Al3PtSi2Y3 (space group P-62m), (10-10) surface plane, slab thickness = 11.8 Å
functional: DFT-LDA
calculated band gap: 0.00 eV

Al2S2Se (space group Cc)
functional: PBE0-1/3
calculated band gap: 4.48 eV